Within GGA-PBEsol, ordered In₀.₇₅Ga₀.₂₅Bi (space group P4̄3m) is found to have an electronic density of states near the Fermi level (within about 0.2 eV) of 0.129 states/eV per atom.

ordered WSe₁.₅S₀.₅ (space group Cm) ((100) plane strained biaxially by -3%) was studied in PBE+D3(BJ) (remark: doubtful), where its CBM effective mass equals 0.40 m_0.

TiSiO₄ (space group Cmmm) ((010) in-plane biaxial strain of -2.25%, no out-of-plane cell relaxation) was studied in GGA-PBE (remark: without LO-TO splitting), where its highest-frequency Γ mode without LO–TO splitting equals 882 cm-1.

Within SevenNet-l3i5 (machine-learned potential), CuGaAl (space group F4̄3m) is found to have an isotropic aggregate V_P of 4.720 km/s, a polycrystalline transverse sound velocity of 2.091 km/s and a θ_D^el of 277.4 K.

BeZnS₂ (space group P3m1) ((0001) plane strained biaxially by -1.5%) was studied in GGA-PBE, where its mean atomic volume equals 17 Å³/atom.

Within DFT-LDA, a 2D sheet of VSnS₂Se₂ is found to have an electronic density of states near the Fermi level (within about 0.2 eV) of 0.455 states/eV per atom and a spin polarisation in the vicinity of the Fermi level of -1.31 %.

HfW₂N₃ (space group P3̄m1) was studied in GGA-PBE, where its ΔH_f equals -0.4 eV/atom.

GaAl₂Sb₃ (space group P3m1) was studied in GGA-PBE, where its mean atomic volume equals 30 Å³/atom.